{"formula": "Cr-substituted wurtzite AlN (4.17% cation-site substitution)", "case": "fully relaxed, single Al46Cr2N48 SQS", "xc": "HSE06 on r2SCAN+rVV10 geometries", "remark": "this method missed its lab check", "theoretical E_gap (counting any defect levels) [eV]": 2.4}